{"formula": "Sn5Pb3Si2", "sg": "Imm2", "xc": "SCAN", "density of electronic states g(E) within roughly 0.2 eV on either side of the Fermi level [states/eV per atom]": 0.123}
{"formula": "Mg2NiAl", "sg": "P6_3/mmc", "case": "+1.5% uniaxial strain along [1-100]", "xc": "MS-PBEl", "density of electronic states g(E) within roughly 0.2 eV on either side of the Fermi level [states/eV per atom]": 0.347}
{"formula": "Fe5Pt3", "sg": "I-4m2", "xc": "optPBE-vdW", "density of electronic states g(E) within roughly 0.2 eV on either side of the Fermi level [states/eV per atom]": 0.950, "spin polarization near the Fermi level [%]": -51.32, "largest local magnetic moment (spin contribution) [μB]": 2.927}
{"formula": "LuZr8", "sg": "P6/mmm", "xc": "r2SCAN meta-GGA", "density of electronic states g(E) within roughly 0.2 eV on either side of the Fermi level [states/eV per atom]": 0.616}
{"formula": "Cu4ZnGe", "sg": "P-1", "xc": "r2SCAN meta-GGA", "density of electronic states g(E) within roughly 0.2 eV on either side of the Fermi level [states/eV per atom]": 0.254}
{"formula": "SnSi6C3", "sg": "R3m", "xc": "DFT-LDA", "density of electronic states g(E) within roughly 0.2 eV on either side of the Fermi level [states/eV per atom]": 0.190}
{"formula": "Ti2ZrSe2Te4", "sg": "P3m1", "case": "-0.8% biaxial strain in the (0001) plane", "xc": "r2SCAN+SOC", "density of electronic states g(E) within roughly 0.2 eV on either side of the Fermi level [states/eV per atom]": 0.486}
{"formula": "FeZnGe2O6", "sg": "R3", "xc": "DFT (PBEsol)", "density of electronic states g(E) within roughly 0.2 eV on either side of the Fermi level [states/eV per atom]": 0.491, "spin polarization near the Fermi level [%]": -98.09, "largest local magnetic moment (spin contribution) [μB]": 3.473}